Computed values

Compound	Symmetry	Method	Result
NiPt4Zn5	#123	r2SCAN	calculated band gap 0.00 eV
Ag2MgSiS4	#82	GW (G₀W₀@r²SCAN)	calculated least direct gap 3.44 eV; quasiparticle weight at valence top 0.77; quasiparticle weight at conduction bottom 0.81; calculated band gap with spin-orbit coupling 3.20 eV; calculated least direct gap with spin-orbit coupling 3.43 eV